First-principles data

AcLi₂RbI₆ (space group R-3, #148)
functional: r²SCAN+rVV10
field gradient Vzz (Rb): -2.43 ×10²¹ V/m²
field gradient's asymmetry (Rb): 0.00
quadrupole coupling size (Rb): 7.83 MHz
highest NQR line (Rb): 3.92 MHz
field gradient Vzz (Li): 0.00 ×10²¹ V/m²
field gradient Vzz (Ac): 6.25 ×10²¹ V/m²

WRb₂Br₂Cl₄ (space group I4/mmm, #139)
functional: r²SCAN+U+rVV10
field gradient Vzz (Br): 26.5 ×10²¹ V/m²
field gradient's asymmetry (Br): 0.00
quadrupole coupling size (Br): 198 MHz
highest NQR line (Br): 99.0 MHz
field gradient Vzz (Cl): 11.2 ×10²¹ V/m²
field gradient's asymmetry (Cl): 0.48

C₈H₈Cl₂CoN₄ (space group I4₁22, #98)
functional: r²SCAN+rVV10
field gradient Vzz (Co): -12.7 ×10²¹ V/m²
field gradient's asymmetry (Co): 0.30
quadrupole coupling size (Co): 129 MHz
highest NQR line (Co): 27.3 MHz
field gradient Vzz (N): -7.05 ×10²¹ V/m²
field gradient's asymmetry (N): 0.22

NpKRb₂Se₄ (space group P2/m, #10)
functional: r²SCAN+rVV10
field gradient Vzz (K): -1.55 ×10²¹ V/m²
field gradient's asymmetry (K): 0.60
quadrupole coupling size (K): 2.27 MHz
highest NQR line (K): 1.20 MHz

Na2Mn3Br6Cl2 (space group R-3m)
functional: r²SCAN+U+rVV10
field gradient Vzz (Na): -0.51 ×10²¹ V/m²
field gradient's asymmetry (Na): 0.00
quadrupole coupling size (Na): 1.27 MHz
highest NQR line (Na): 0.635 MHz
field gradient Vzz (Mn): 0.80 ×10²¹ V/m²
field gradient's asymmetry (Mn): 0.58

CH6LiN5O5 (space group P21/c)
functional: r²SCAN+rVV10
field gradient Vzz (Li): 0.079 ×10²¹ V/m²
field gradient's asymmetry (Li): 0.36
quadrupole coupling size (Li): 0.077 MHz
highest NQR line (Li): 0.039 MHz
field gradient Vzz (C): 1.41 ×10²¹ V/m²
field gradient's asymmetry (C): 0.26

CrLiGe₂O₆ (space group C2/c, #15)
functional: r²SCAN+U
field gradient Vzz (Li): -0.125 ×10²¹ V/m²
field gradient's asymmetry (Li): 0.70
quadrupole coupling size (Li): 0.121 MHz
highest NQR line (Li): 0.065 MHz
field gradient Vzz (Cr): 1.85 ×10²¹ V/m²
field gradient's asymmetry (Cr): 0.72

Ag₆Mg₂Sc (space group C2/c, #15)
functional: r2SCAN
field gradient Vzz (Sc): -0.59 ×10²¹ V/m²
field gradient's asymmetry (Sc): 0.88
quadrupole coupling size (Sc): 3.16 MHz
highest NQR line (Sc): 0.621 MHz
field gradient Vzz (Mg): -0.27 ×10²¹ V/m²
field gradient's asymmetry (Mg): 0.65

Pt₄Pd₄Ta (space group I4/mmm, #139)
functional: r2SCAN
field gradient Vzz (Ta): -6.59 ×10²¹ V/m²
field gradient's asymmetry (Ta): 0.00
quadrupole coupling size (Ta): 505 MHz
highest NQR line (Ta): 108 MHz
field gradient Vzz (Pd): 4.02 ×10²¹ V/m²
field gradient's asymmetry (Pd): 0.44

TlLaW2O8 (space group C2/m)
functional: r2SCAN
field gradient Vzz (Tl): -9.16 ×10²¹ V/m²
field gradient's asymmetry (Tl): 0.39
field gradient Vzz (La): 6.08 ×10²¹ V/m²
field gradient's asymmetry (La): 0.93
quadrupole coupling size (La): 30.3 MHz
highest NQR line (La): 5.89 MHz

WPaRbO₆ (space group Imma, #74)
functional: r2SCAN
field gradient Vzz (Rb): 0.35 ×10²¹ V/m²
field gradient's asymmetry (Rb): 0.66
quadrupole coupling size (Rb): 1.14 MHz
highest NQR line (Rb): 0.607 MHz
field gradient Vzz (Pa): 15.2 ×10²¹ V/m²
field gradient's asymmetry (Pa): 0.17

AuCu₄Sr₂As₃ (space group P-4m2, #115)
functional: r2SCAN
field gradient Vzz (Sr): 1.11 ×10²¹ V/m²
field gradient's asymmetry (Sr): 0.03
quadrupole coupling size (Sr): 8.18 MHz
highest NQR line (Sr): 1.36 MHz

NbCl5 (space group P21/c)
functional: r²SCAN+rVV10
field gradient Vzz (Nb): -9.33 ×10²¹ V/m²
field gradient's asymmetry (Nb): 0.39
quadrupole coupling size (Nb): 72.2 MHz
highest NQR line (Nb): 11.9 MHz

Ag6S2F3 (space group P-1)
functional: r2SCAN
field gradient Vzz (S): 3.83 ×10²¹ V/m²
field gradient's asymmetry (S): 0.93
quadrupole coupling size (S): 6.42 MHz
highest NQR line (S): 3.64 MHz

BaGe4O9 (space group P321)
functional: r2SCAN
field gradient Vzz (Ba): 15.8 ×10²¹ V/m²
field gradient's asymmetry (Ba): 0.60
quadrupole coupling size (Ba): 89.9 MHz
highest NQR line (Ba): 47.6 MHz

SnAl₂Ga₂ (space group P4/mbm, #127)
functional: r2SCAN
field gradient Vzz (Ga): -3.02 ×10²¹ V/m²
field gradient's asymmetry (Ga): 0.82
quadrupole coupling size (Ga): 12.5 MHz
highest NQR line (Ga): 6.91 MHz
field gradient Vzz (Al): 0.90 ×10²¹ V/m²
field gradient's asymmetry (Al): 0.50

Ir₂Ni₅V₂ (space group P-1, #2)
functional: r2SCAN
field gradient Vzz (V): -2.46 ×10²¹ V/m²
field gradient's asymmetry (V): 0.44
quadrupole coupling size (V): 3.09 MHz
highest NQR line (V): 0.649 MHz

AlAu₅Ag₄ (space group P4/mmm, #123)
functional: r2SCAN
field gradient Vzz (Al): -0.15 ×10²¹ V/m²
field gradient's asymmetry (Al): 0.00
quadrupole coupling size (Al): 0.529 MHz
highest NQR line (Al): 0.159 MHz

UNI (space group P4/nmm, #129)
functional: r²SCAN+rVV10
field gradient Vzz (N): 0.06 ×10²¹ V/m²
field gradient's asymmetry (N): 0.00
quadrupole coupling size (N): 0.031 MHz
highest NQR line (N): 0.023 MHz
field gradient Vzz (I): -2.31 ×10²¹ V/m²
field gradient's asymmetry (I): 0.00

Al₄AuPt₃Ca₂ (space group P-4m2, #115)
functional: r2SCAN
field gradient Vzz (Ca): 1.17 ×10²¹ V/m²
field gradient's asymmetry (Ca): 0.21
quadrupole coupling size (Ca): 1.15 MHz
highest NQR line (Ca): 0.246 MHz

InAu₁₀Ca (space group Pmmm, #47)
functional: r2SCAN
field gradient Vzz (Ca): 2.08 ×10²¹ V/m²
field gradient's asymmetry (Ca): 0.42
quadrupole coupling size (Ca): 2.06 MHz
highest NQR line (Ca): 0.433 MHz
field gradient Vzz (In): 14.0 ×10²¹ V/m²
field gradient's asymmetry (In): 0.31

LaCs₃P₂S₈ (space group P2₁, #4)
functional: r²SCAN+rVV10
field gradient Vzz (La): -7.83 ×10²¹ V/m²
field gradient's asymmetry (La): 0.64
quadrupole coupling size (La): 39.0 MHz
highest NQR line (La): 8.00 MHz

antiferroelectric NaCN (space group Pmmn)
functional: r2SCAN
field gradient Vzz (Na): 0.58 ×10²¹ V/m²
field gradient's asymmetry (Na): 0.75
quadrupole coupling size (Na): 1.45 MHz
highest NQR line (Na): 0.789 MHz
field gradient Vzz (C): -8.09 ×10²¹ V/m²
field gradient's asymmetry (C): 0.02

NaSiBO₄ (space group P6₃, #173)
functional: r2SCAN
field gradient Vzz (Si): -0.39 ×10²¹ V/m²
field gradient's asymmetry (Si): 0.69
field gradient Vzz (B): -0.161 ×10²¹ V/m²
field gradient's asymmetry (B): 0.30
quadrupole coupling size (B): 0.158 MHz
highest NQR line (B): 0.080 MHz

perovskite CoTmO₃
functional: r²SCAN+U
field gradient Vzz (Co): -1.81 ×10²¹ V/m²
field gradient's asymmetry (Co): 1
quadrupole coupling size (Co): 18.3 MHz
highest NQR line (Co): 3.51 MHz

UBa₂Li₂O₆ (space group R-3m, #166)
functional: r2SCAN
field gradient Vzz (Li): 0.47 ×10²¹ V/m²
field gradient's asymmetry (Li): 0.00
quadrupole coupling size (Li): 0.455 MHz
highest NQR line (Li): 0.227 MHz
field gradient Vzz (Ba): 5.58 ×10²¹ V/m²
field gradient's asymmetry (Ba): 0.00

AlZrIr₂ (space group I4/mmm, #139)
functional: r2SCAN
field gradient Vzz (Zr): -0.34 ×10²¹ V/m²
field gradient's asymmetry (Zr): 0.00
quadrupole coupling size (Zr): 1.46 MHz
highest NQR line (Zr): 0.437 MHz
field gradient Vzz (Al): 0.44 ×10²¹ V/m²
field gradient's asymmetry (Al): 0.00

Rh₃CrTi₄ (space group P4/mmm, #123)
functional: r2SCAN
field gradient Vzz (Cr): 4.07 ×10²¹ V/m²
field gradient's asymmetry (Cr): 0.00
quadrupole coupling size (Cr): 14.8 MHz
highest NQR line (Cr): 7.38 MHz

C₁₄H₆Ag₂N₂NiO₁₀ (space group P-1, #2)
functional: r²SCAN+rVV10
field gradient Vzz (Ag): -10.2 ×10²¹ V/m²
field gradient's asymmetry (Ag): 0.59
field gradient Vzz (Ni): -6.09 ×10²¹ V/m²
field gradient's asymmetry (Ni): 0.88
quadrupole coupling size (Ni): 23.8 MHz
highest NQR line (Ni): 13.4 MHz

Cs6TlSb3 (space group P21/m)
functional: r²SCAN+rVV10
field gradient Vzz (Tl): 51.3 ×10²¹ V/m²
field gradient's asymmetry (Tl): 0.14

TaNb5Ru6 (space group Cmmm)
functional: r2SCAN
field gradient Vzz (Ta): 2.64 ×10²¹ V/m²
field gradient's asymmetry (Ta): 0.37
quadrupole coupling size (Ta): 203 MHz
highest NQR line (Ta): 42.8 MHz

Ga₆Au₃La₂ (space group P-62m, #189)
functional: r2SCAN
field gradient Vzz (La): -4.83 ×10²¹ V/m²
field gradient's asymmetry (La): 0.00
quadrupole coupling size (La): 24.1 MHz
highest NQR line (La): 5.16 MHz